First-principles data

## alpha-BeO, F–B defect pair (F_{O}–B_{Be})
PBE0 results
remark: B_Be–F_O(-3) can rearrange into a lower defect; B_Be–F_O can rearrange into a lower defect
transition level above valence band (-2/-3): 8.46 eV

## triclinic C12H12Br2CdN2O2 in P-1, F on the O site (F_{O})
r2SCAN+rVV10 with HSE06 band edges results
zero phonon line (hole capture at charge 0): 1.88 eV
relaxation energy (hole capture at charge 0): 0.39 eV
mean phonon energy (hole capture at charge 0): 134 meV
classical barrier to nonradiative capture (hole capture at charge 0): 1.43 eV
emission peak if radiative (hole capture at charge 0): 1.49 eV
emission width at 300 K (hole capture at charge 0): 0.54 eV

## CaIrGe3 in I4mm, (001) surface, ending in Ir over 2 Ge
r²SCAN results
work function: 4.8 eV

## monoclinic Ge2N6Sr5 in C2/c, Sm on the Sr site (Sm_{Sr}), Wyckoff site 8f, x = 0.16, y = 0.41, z = 0.72, chemical potentials fixed by the decomposition phases
r2SCAN with HSE06 band edges results
formation energy with Fermi level in mid gap: 0.28 eV

## tetragonal NbO4Y in I4_1/a, Y-on-Nb antisite defect (Y_{Nb})
r2SCAN with HSE06 band edges results
remark: further charges may be stable
unpaired electrons (charge +1): 1
unpaired electrons (charge -1): 1
unpaired electrons (charge -2): 0.00

## 4H-CSi, O–C defect pair (O_{i}–C_{Si})
HSE results
remark: C_Si–O_i can rearrange into a lower defect
binding energy (positive if they attract) (Fermi level at mid-gap): 1.03 eV
binding energy (positive if they attract) (Fermi level at the conduction band's bottom): -0.27 eV
binding energy (positive if they attract) (between neutral defects): 1.03 eV

## B-O5Ta2, Ru on the Ta site (Ru_{Ta}), growth conditions most conducive to defect formation
r2SCAN with HSE06 band edges results
remark: further charges may be stable
formation energy with Fermi level in mid gap: 1.10 eV

## monoclinic O9Sr3W2 in C2/c, W vacancy (V_{W})
r2SCAN with HSE06 band edges results
remark: further charges may be stable
unpaired electrons (charge -1): 1
unpaired electrons (charge -2): 0.00
unpaired electrons (charge -4): 0.00
unpaired electrons (charge -6): 0.00

## Sc3RuGa2 in P4/mmm, (100) surface, ending in half a plane of Sc over RuGa2
r²SCAN results
surface energy: 1.9 J/m2

## orthorhombic AgNbRb2S4 in Fddd, Fe on the Nb site (Fe_{Nb})
r2SCAN+rVV10 with HSE06 band edges results
transition level above valence band (+1/0): 0.42 eV
transition level below conduction band (+1/0): 2.71 eV
transition level above valence band (0/-1): 1.50 eV
transition level below conduction band (0/-1): 1.63 eV
transition level above valence band (-1/-2): 2.43 eV
transition level below conduction band (-1/-2): 0.70 eV

## Zn0.375Mg0.625Al2O4 in Fd-3m, random alloy
HSE results
calculated band gap with spin-orbit coupling: 6.59 eV
calculated gap bowing: 0.59 eV

## (001)-oriented tetragonal Ag2LaSi2 surface in I4/mmm, a half-occupied layer of Ag termination above Si
r²SCAN results
surface energy: 1.3 J/m2

## GeO2, Cl migration by the interstitial mechanism, α-quartz, charge +1
CCSD(T) embedded in RPA+ results
remark: this method missed its lab check
migration barrier (along [0 0 1]): 0.85 eV

## (100)-oriented orthorhombic Ag3Al2Ba surface in Cmcm, a half-occupied layer of BaAg termination above AgAl
r²SCAN results
outer atoms move out from slab middle (Ba): -0.23 Å
outer atoms move out from slab middle (Ag): -0.06 Å

## RuxRh1−xAl (x = 0.5) in Pm-3m, randomly mixed alloy
r²SCAN results
formation energy: -1.0 eV/atom

## diamond cubic Si in Fd-3m, Si–As defect pair (Si_{i}–As_{Si})
HSE results
binding energy (positive if they attract) (Fermi level at the valence band's top): -0.74 eV

## trigonal O2SSeSr2Zn2 in P3m1, La on the Sr site (La_{Sr}), 1a site at (0, 0, 0)
HSE results
transition level above valence band (+1/0): 3.07 eV
transition level below conduction band (+1/0): 0.03 eV

## SiO2, Au migration by the interstitial mechanism, α-quartz, charge +1
HSE results
remark: this method missed its lab check
migration barrier (along [0 0 1]): 0.29 eV

## Ge(SO3)2 in P21/c, Sb on Ge's site, in the growth that favours it most
r2SCAN with HSE06 band edges results
formation energy with Fermi level at valence band top (charge +1): -1.10 eV
formation energy with Fermi level at valence band top (charge 0): 2.26 eV
formation energy with Fermi level at valence band top (charge -1): 5.13 eV

## monoclinic In2O5Sr2 in C2/m, H in an interstitial position (H_{i}), growth conditions most conducive to defect formation
r2SCAN with HSE06 band edges results
formation energy with Fermi level at valence band top (charge +1): -1.54 eV
formation energy with Fermi level at valence band top (charge 0): 1.47 eV
formation energy with Fermi level at valence band top (charge -1): 5.00 eV

## (001)-oriented FeB-type CuY surface, CuY termination above CuY
r²SCAN results
tensile surface stress averaged over directions: 1.0 N/m

## (110)-oriented orthorhombic NaO12P3V3 surface in Ima2, Na termination above 2 O, V, O and 2 P and, on the other side, Na termination above 2 O, O and 2 P
r²SCAN results
mean surface energy: 1.01 J/m²
mean tensile surface stress averaged over directions: 0.1 N/m

## (111)-oriented monoclinic Ba2O21Ta6Te2 surface in C2/m, O termination above O, Te, O, Ba and O, from the bulk band edges
HSE results
ionization energy: 8.2 eV

## In3AlAs4 in P-43m, Pm on In's site, in the growth that favours it most
r2SCAN+rVV10 with HSE06 band edges results
formation energy with Fermi level at valence band top (charge +1): 2.44 eV
formation energy with Fermi level at valence band top (charge 0): 2.02 eV